DFT results

At the EAM (force field) level, the (110) tantalum surface (No. 229) (thickness t = 13.9 Å) shows a surface energy of 1.76 J/m2. Experiment gives Ta (bcc, Im-3m) a mean surface energy of 2.8 J/m².
According to DFT (PBEsol), the (100) surface of NbMo (P2/m) (3.7 Å film) has a surface energy of 3.04 J/m2.